We ran r2SCAN+rVV10 on a shorted capacitor of polar (Pca21) Hf0.5Zr0.5O2 (111) between Ru(0001) electrodes (6 cation planes thick, ordered alloy, hcp Ru strained to fit the film, abrupt single-domain model, polarization counted from cubic fluorite, polarized from bottom to top, with one added H atom just under cation plane 2 from the bottom (by its place in the cubic fluorite), one per 45 Å², neutral cell, planes counted from the interface that the polarization points away from) (remark: not checked against measurements) and found that its polar cation–anion off-centring along the film normal in cation layer 1 is 0.05 Å, its polar cation–anion off-centring along the film normal in cation layer 2 is 0.19 Å, its polar cation–anion off-centring along the film normal in cation layer 3 is 0.20 Å, its polar cation–anion off-centring along the film normal in cation layer 4 is 0.20 Å, its polar cation–anion off-centring along the film normal in cation layer 5 is 0.20 Å and its polar cation–anion off-centring along the film normal in cation layer 6 is 0.25 Å.